Simulation summary

According to HSE, Cd_i in tetragonal HgCd3Te4 (space group P-4m2, no. 115) has a charge-state transition level (+2/+1) referenced to the VBM of 1.09 eV, a charge-state transition level (+2/+1) under the CBM of 0.03 eV, a charge-state transition level (+1/0) referenced to the VBM of 1.11 eV and a charge-state transition level (+1/0) under the CBM of 0.00 eV.
According to r²SCAN, Al migration by the vacancy mechanism in CaF2 (space group Fm-3m) (fluorite-type, on Ca's site, paired with a vacancy of Ca, charge -1) has a 3D migration barrier of 1.56 eV and a highest transition state energy for dopant hopping of 1.28 eV.